DFT results

Task: estimate the HSE06 result for the (010) surface of InGaAsSb (space group Cm) (10.8 Å film).
Answer: IP 5.08 eV

Task: estimate the PBEsol result for a neutral zirconium vacancy (V(Zr)) (next to 4 In and 8 Zr) in HfZr₆In (space group P4/mmm) (pure-element reservoirs, 32-atom supercell).
Answer: formation energy 1.85 eV

Task: estimate the r2SCAN result for a neutral Nb vacancy in NbW3 (space group Fm-3m) (32-atom cell, W-rich).
Answer: formation energy 4.26 eV

Q: What does HSE06 give for strontium incorporated on the barium sublattice (Sr(Ba)) (3-fold site) in Ba₄O₃ (space group R3̄m) (1 out of 16)?
A: The DOS near EF (about ±0.4 eV) is 0.321 states/eV per atom.

Q: What does PBEsol give for the (010) surface plane of Hg₂ZnS₃ (space group Cmc2₁) (film thickness 10.5 Å)?
A: The calculated band gap Eg is 0.87 eV.

Task: estimate the r2SCAN result for HgZn₂Te₃ (space group Imm2).
Answer: direction-averaged hole mass mh (harmonic mean) 0.169 m₀

Q: What does r²SCAN+D3(BJ) give for gold incorporated on the zinc sublattice (Au(Zn)) (site 1 of 2) in Zn₂SiO₄ (space group R3̄) (1 out of 12)?
A: The M_tot per cell is 1 Bohr magnetons and the highest spin moment of any atom is 0.363 Bohr magnetons.

Task: estimate the r²SCAN+rVV10+SOC result for a sheet of NbPo₂H (space group R3m) (1L nanosheet).
Answer: IP 4.35 eV

Task: estimate the PBEsol result for a neutral germanium vacancy (V(Ge)) in Na₆CdGe₂ (space group C2/m) (cell size N_atoms = 36) (remark: doubtful: the cell isn't fully relaxed).
Answer: DOS near EF (about ±0.4 eV) 0.278 states/eV per atom

Task: estimate the PBEsol result for neutral antisite selenium on the antimony sublattice (Se(Sb)) in a sheet of Bi₄Sb₂SeTe₈ (pure-element reservoirs, 30-atom supercell) (remark: doubtful).
Answer: formation energy 1.10 eV

Task: estimate the r2SCAN result for a neutral selenium vacancy (V(Se)) in a sheet of BSe (cell size N_atoms = 36).
Answer: E_vac − E_CBM 3.91 eV

Task: estimate the PBEsol result for zirconium incorporated on the yttrium sublattice (Zr(Y)) (site 1 of 2) in Y₃Sc₄N₇ (space group R3̄m) (1 out of 9) (remark: doubtful: it relaxed to a cell whose proportions differ from the given one's by over 8%).
Answer: energy of substitution -1.02 eV

Task: estimate the HSE06 result for Co₂Ti₃Ge₄ (space group C2/m) (remark: doubtful: it includes the strain energy of another functional's geometry).
Answer: heat of formation -0.35 eV atom⁻¹

Task: estimate the BLYP result for the neutral actinium self-interstitial (Acᵢ) in AcHgO₆I (space group P312) (pure-element reservoirs, 27-atom supercell) (remark: doubtful: it includes the strain energy of another functional's geometry).
Answer: formation energy -2.95 eV

Q: What does SCAN give for LiFeSnPbO₆ (space group R3) (remark: doubtful: it includes the strain energy of another functional's geometry)?
A: The heat of formation is -1.59 eV atom⁻¹.

Task: estimate the HSE06 result for the (0001) surface plane of IrPd₃As₈ (space group R3̄) (film thickness 10.4 Å) (remark: doubtful: it includes the strain energy of another functional's geometry).
Answer: γ_surf 1.35 J m-2

Task: estimate the r2SCAN result for the (10-11) surface of Ba3Sr2In4 (space group P-3m1) (13.8 Å film).
Answer: electron work function 2.26 eV

Task: estimate the rev-vdW-DF2 result for niobium incorporated on the tungsten sublattice (Nb(W)) (site 3 of 3) in W₃ReSe₈ (space group Pmm2) (1 out of 6).
Answer: DOS near EF (about ±0.4 eV) 0.327 states/eV per atom

Q: What does r²SCAN+rVV10 give for arsenic incorporated on the selenium sublattice (As(Se)) (next to 1 Hg and 3 Zn) in HgZn₃Se₂Te₂ (space group R3m) (doped with 12.5% arsenic) (remark: doubtful: the moment doesn't fit the electron count, so bands are partly filled on this k-mesh)?
A: The M_tot per cell is 0.556 Bohr magnetons and the highest spin moment of any atom is 0.083 Bohr magnetons.

Q: What does PBEsol give for FeAs4 (space group C2/m)?
A: The Debye temperature from elastic constants is 428.5 K.

Task: estimate the PBEsol result for HfZrSn (space group Pnma).
Answer: incompressibility 120 GPa

Task: estimate the HSE03 result for bromine incorporated on the sulfur sublattice (Br(S)) in PdAsS (space group P2₁3) (1 out of 8).
Answer: DOS near EF (about ±0.4 eV) 0.320 states/eV per atom

Task: estimate the PBEsol result for N substituting for O (site 1 of 4) in TiI2O7 (space group Cmc21) (1 in 28).
Answer: calculated maximum bandgap in the neighbourhood of the Fermi energy 1.567 eV and calculated gap between the highest occupied and lowest unoccupied levels 0.000 eV

Task: estimate the r²SCAN+rVV10 result for NiC₂N₂Se₂ (space group C2/m).
Answer: mean atomic volume 17.2 A^3/atom

Task: estimate the PET-OMat-S (machine-learned potential) result for Ba2CdSb2 (space group Ibam).
Answer: heat of formation -0.85 eV atom⁻¹

Q: What does r²SCAN+D3(BJ) give for TiSn₂S₂Se₄ (space group C2/m)?
A: The average bond length from Se to its 3 closest atoms is 2.635 Å.

Task: estimate the r2SCAN result for V₃GeO₈ (space group Immm).
Answer: heat of formation -2.45 eV atom⁻¹

Task: estimate the PBEsol result for a neutral O interstitial in Cd2HgZn3Se6 (space group P3m1) (36-atom cell).
Answer: calculated maximum bandgap in the neighbourhood of the Fermi energy 0.209 eV and calculated gap between the highest occupied and lowest unoccupied levels 0.209 eV

Task: estimate the SCAN+rVV10 result for a neutral interstitial hydrogen atom (Hᵢ) in LiBaInCl₆ (space group P312) (cell size N_atoms = 27).
Answer: M_tot per cell 1 Bohr magnetons and highest spin moment of any atom 0.383 Bohr magnetons

Task: estimate the HSE06 result for the (112̄0) surface plane of Rb₂KAs (space group P6₃/mmc) (film thickness 14.6 Å).
Answer: calculated direct band gap 0.263 eV

Task: estimate the TPSS result for Ca₄GeTe₅ (space group I4).
Answer: mean atomic volume 31.6 A^3/atom

Q: What does PBEsol+DMFT give for zirconium incorporated on the tantalum sublattice (Zr(Ta)) (site 1 of 3) in ordered Ta₀.₈₇₅Nb₀.₁₂₅ (space group I4/mmm) (doped with 14.3% zirconium)?
A: The largest persistent d-electron local moment in the paramagnet is 0.142 Bohr magnetons and the largest instantaneous d-shell magnetic moment is 1.745 Bohr magnetons.